chlorinated monoclinic HfO2(-111) surface with 2.3 terminal and 6.9 bridging Cl atoms per nm², (dimethylamino)trimethylsilane adsorbed, 10 Pa gas pressure, 1.31 nm² cell
functional: transition-state theory on r2SCAN+rVV10
remark: not checked against measurements; includes the strain of a crowded layer
log10 of the equilibrium fractional coverage by the intact molecule at 250 °C, ignoring reactions: -9.1